With PBEsol on r2SCAN geometries, we obtain for one impact of a neutral 8 eV He atom on clean W(100) (incident along the normal, on a line that passes 1.19 Å from W at the top and 1.11 Å from W 1.5 Å below the top, slab at 0 K, at the moment of the greatest force on the projectile) (remark: not checked against measurements; one trajectory, not a mean) a PE vs. resting slab + distant projectile of 3.69 eV. With rev-vdW-DF2, we obtain for a bilayer of WSSe (S-W-Se from the bottom) on MoSe2 in AbA BaB stacking (sites lettered from the bottom, anions in capitals, strained to a common lattice) (remark: not checked against measurements) a calculated band-gap energy of 1.09 eV. Calculations on an inhibitor layer of octylphosphonic acid (bound by OctPO3H2 → PC8H18O3* + ½ H2) on clean Cu(111) (1.48 nm² cell) with optB88-vdW//r2SCAN+rVV10 (remark: r2SCAN+rVV10 missed its lab check on layers' densities and losses) yield a reaction energy per molecule for raising the grafting density from 4 to 4.7 nm⁻² of -1.82 eV, a reaction energy per molecule for raising the grafting density from 4.7 to 5.4 nm⁻² of -1.64 eV and a reaction energy per molecule for raising the grafting density from 5.4 to 6.1 nm⁻² of 1.26 eV. Calculations on the etch step (*O)2SiF2 + HF(g) → (*O)SiF3 + *OH (HF breaking the Si-O back bond; once the site has reacted with 1 HF) on amorphous SiO2 with a surface OH concentration of 4.1 × 10¹⁴ cm⁻² (at a site where one Si atom starts bonded to F at 1.57, F at 1.58, O at 1.59, O at 1.61 Å, 1.45 nm² cell) with r2SCAN+rVV10 (remark: one patch of a glass that a learned potential made; one site of one small amorphous model; the surface is metastable, as it has a lower form) yield a net Bader charge on the reacting Si atom at the saddle point of 3.38 e, a net Bader charge on the reacting O atom at the saddle point of -1.59 e, a net Bader charge on the reacting F atom at the saddle point of -0.79 e and a net Bader charge on the reacting H atom at the saddle point of 0.69 e. Calculations on CF2CO on Ir(211) with rev-vdW-DF2 (remark: this method missed its lab check) yield an energy of adsorption (negative = exothermic) of -3.41 eV and an E_f (vs. H2O(g), CH4(g), HF(g), H2(g)) of 3.28 eV. With r2SCAN+rVV10, we obtain for antipolar orthorhombic (Pbca) ZrO2 with Y on 6.25% of the cation sites and compensating vacancies on 1.56% of the O sites (clamped to the polar phase's (111) plane at -3% biaxial strain, in its own lowest orientation, one quasi-random Zr30Y2O63 cell) (remark: not checked against measurements) a calculated band-gap energy (counting any defect levels) of 3.62 eV. With r2SCAN + T-matrix and Boltzmann transport, we obtain for P on In's site in wurtzite InN (P63mc) (charge +2, no free-carrier scattering, 1e20 defects/cm³) (remark: this method missed its lab check on dopants that give free carriers; the defect's scattering is probably a little low) a κ_lat perpendicular to c at 300 K of 53.9 W/mK and a lattice thermal conductivity along the c axis at 300 K of 57.4 W/mK. With r2SCAN ΔSCF on r2SCAN+rVV10 geometries, we obtain for a surface O atom (bonded to H and Zn, and to Si of the adsorbate; donating an H bond to Cl; 0.4 Å above the adsorbate-free surface's top heavy atom) beside reacted SiMe3Cl (split into C3H9Si (on O) and Cl (on In)) on InGaZnO4 (amorphous, 6.9 surface OH per nm²) (coverage 0.86 per nm²) (remark: its lab check passed, but had no case like this; one small patch, and a learned potential made the glass; the surface is metastable, as it has a lower form; other products may be lower) a BE(O 1s) relative to E_vac of the surface prior to adsorption (single-line experimental calibration) of 537.58 eV, an E_B(O 1s) − E_B(substrate O 1s) of 3.03 eV, an O 1s CLS in the initial-state approximation, relative to the substrate peak of 1.50 eV and a final-state contribution to the O 1s core-level shift relative to the substrate peak of 1.53 eV. Calculations on the formation of In(SiCl2F)F2 from InF3 and SiCl2 via gas-phase insertion with ωB97X-D3(BJ) yield a Δ_rS(298 K, 1 bar) of -153.1 J/(mol K) and a zero-point energy correction to the reaction enthalpy of 7.9 kJ/mol. With rev-vdW-DF2, we obtain for the band of the antisymmetric Ge-H stretch of GeH3 bonded to Si (2 modes per cell) at the reacting site after the step GeH4(g) → GeH3* + H* (at two neighbouring top atoms (bare Si and bare Si)) on H/Si(111) (H-capped everywhere but the reacting site) (1.2 nm² cell) (remark: not checked against measurements; the product may have lower forms) an infrared intensity per cell for polarization perpendicular to the surface of 3.0 km/mol. Calculations on gaseous Ti(C5Me5)(OMe) (name: methoxo(pentamethylcyclopentadienyl)titanium) with binary-encounter-Bethe (BEB) theory on Hartree-Fock orbitals with an ωB97M-V threshold (remark: not checked against measurements; Hartree-Fock's electronic state may differ from DFT's) yield a peak value of the total electron ionisation cross-section Q_ion of 32.0 Å² and an electron energy at which the ionization cross section peaks of 76 eV. With LAK on r2SCAN geometries, we obtain for a Zn atom (bonded to 4 O; 2.64 Å from the defect) at interstitial H (charge -1; as a hydroxyl; nearest metals Ga at 2.5 Å, Zn at 2.6 Å, Zn at 2.6 Å, In at 2.6 Å and Zn at 2.7 Å) in amorphous 1:1:4 indium-gallium-zinc oxide (remark: such values missed their lab check; a learned potential made the glass; it may ionize in a larger cell; metals trap two of the electrons, and in HSE06 such forms are almost never as stable as charge +1; the sign means little, as η is near 1) a ⁶⁷Zn C_Q of 24.3 MHz. Calculations on the gas-phase dissociation SiBr(NMe2)2 → SiBr(NMe2) + NMe2 with ωB97M-V//ωB97X-D3(BJ) (remark: not checked against measurements) yield a bond dissociation energy D_0 of 1.82 eV. With harmonic transition-state theory on RPBE//rev-vdW-DF2, we obtain for the reaction Ru(Me-amd)2(CO)2* + O* → Ru(CH3NC(CH3)NCH2)(Me-amd)(CO)2* + OH* on Ru(10-11) (Me-amd: N,N'-dimethylacetamidinate) (remark: a lower path, on which other bonds change too, may exist) a log10 k_fwd (s⁻¹ per site, unit coverages) at 200 °C of -2.4, a log10 k_fwd (s⁻¹ per site, unit coverages) at 300 °C of 0.1, a log10 k_fwd (s⁻¹ per site, unit coverages) at 400 °C of 1.9 and a common logarithm of the rate constant of the back reaction in s⁻¹ per site, at 300 °C and unit coverages of 3.6. With rev-vdW-DF2//r2SCAN+rVV10, we obtain for atomic F on OH-terminated amorphous Ta2O5 (4.7 OH nm⁻²) (coverage 0.79 per nm²) (remark: not checked against measurements; one small patch, and a learned potential made the glass; the surface is metastable, as it has a lower form) an adsorption energy, defined as E(adsorbate/surface) − E(surface) − E(free adsorbate) of -2.71 eV and a ΔE_ads relative to ½ F2(g) of -1.54 eV. With r2SCAN+rVV10, we obtain for the in-layer Mo interstitial defect in free-standing ML 2H-MoTe2 (remark: not checked against measurements) a binding energy of the free neutral atom to the sheet (positive if bound) of 3.86 eV. Calculations on the gas-phase dissociative ionization e⁻ + Rh(CO)2 → Rh(CO)⁺ + CO + 2 e⁻ with r2SCAN-D4//ωB97X-D3(BJ) (remark: not checked against measurements) yield a thermodynamic threshold (T = 0 K) of 9.87 eV. With RPBE//rev-vdW-DF2, we obtain for Si2H6(ads) on Br-precovered Mo(110) with an Br areal density of 3.6 × 10^14 cm⁻² (1.12 nm² cell) (remark: the same calculation in rev-vdW-DF2 missed its lab check on clean surfaces; it may split as it lands) an energy of adsorption (negative = exothermic) of -0.98 eV. With DD-r2SCAN, we obtain for a substitutional cadmium impurity at the aluminum site (Cd_{Al}) in w-aluminum nitride (in its lowest form at each charge) (remark: not checked against measurements) an algebraically smallest eigenvalue of P_ij, the elastic dipole tensor, in the -1 charge state with E_F at the valence-band edge (positive if the crystal expands) of 8.3 eV, a middle principal elastic dipole moment at charge -1, Fermi level at VBM (sign convention: positive expands the crystal) of 17.9 eV and a largest eigenvalue of the defect force-dipole tensor at charge -1, with the Fermi level at the valence band edge (positive when the defect expands the lattice) of 17.9 eV. Calculations on a Zn atom (bonded to 4 O; 3.40 Å from the defect) at an O vacancy holding one H (charge +1; as H on metal; the missing O was bonded to 3 In; nearest metals In at 2.0 Å, In at 2.1 Å, In at 2.2 Å, In at 3.2 Å and Ga at 3.6 Å) in amorphous 3:1:1 indium-gallium-zinc oxide with r2SCAN (remark: such values missed their lab check; a learned potential made the glass) yield a ⁶⁷Zn C_Q of 21.4 MHz and an asymmetry η_Q of the quadrupole coupling tensor of 0.43. Calculations on the encounter complex of Si(CH3)3(OCH3) and Si(OH)(OSiH3)3 on the gas-phase pathway to Si(CH3)3(OSi(OSiH3)3) and CH3OH (singlet; second reactant: a molecular model of a lone silanol; surface modeled: silica) with ωB97X-D3(BJ) yield a S − ΣS(free reactants) at 298 K, 1 bar of -188.2 J/(mol K) and an overall charge on the first reactant's atoms by Hirshfeld (stockholder) partitioning of 0.12 e. With B2GP-PLYP-D3(BJ)//ωB97X-D3(BJ), we obtain for the gas-phase dissociation InCl2(NiPr2) → InCl(NiPr2) + Cl (remark: not checked against measurements) a bond dissociation energy D_0 of 3.73 eV. Calculations on interstitial C in Ge4Se3S (P-1) (an ordered alloy) with r2SCAN+rVV10 yield a nearest-neighbour C–S distance, charge state +2 of 1.80 Å, a nearest-neighbour C–S distance, charge state +1 of 1.77 Å, a nearest-neighbour C–S distance, charge state 0 of 1.79 Å, a nearest-neighbour C–S distance, charge state -1 of 1.72 Å and a nearest-neighbour C–S distance, charge state -2 of 1.75 Å. With HSE06, we obtain for a Ge2O≡Si• center near the interface of HfO2/SiO2 with Si0.75Ge0.25(001) coherently strained to Si (0.4 Å into the Si0.75Ge0.25 from interface 4, the lower (001) face of Si0.75Ge0.25 against SiO2, total charge 0, reaction: Si• + HCl → Si-Cl + H) (remark: one path at one site in one model; the released atom ends up bonded, not free; not checked against measurements) a forward activation energy of 0.87 eV.